First-principles data

| Formula | Case | Functional | Remark | Result |
|---|---|---|---|---|
| *AlH₃Cl + *Cu → *AlH₂Cl + *CuH on CuAl₂(101) (θ phase, Al/Cu-terminated) | - | optB88-vdW//rev-vdW-DF2 | the same calculation in rev-vdW-DF2 missed its lab check; the saddle is only one stage's, and another may be higher; DFT didn't follow the whole path | activation barrier with respect to the separately adsorbed reactants 0.25 eV |
| acidic hydrolytic cleavage of the Al-O bond joining Al(OH)₂(H₂O) and OSi(OH)₃ by H₃O⁺ in aqueous solution, as a cluster model of aluminum silicate | 3 further explicit waters, etchant at 1 mol/L, hydrolysis | ωB97M-V/SMD//B3LYP-D4 | this method missed its lab check; includes the metal's uptake of water; the metal may hold too few waters; forms with a further bridge, which can be much lower, were left out | ΔG of the reactant complex vs. separated reactants (25 °C) -24.9 kJ/mol; relative free energy of the product complex (PC) at 25 °C, with the sum of the isolated reactants set to zero 0.3 kJ/mol |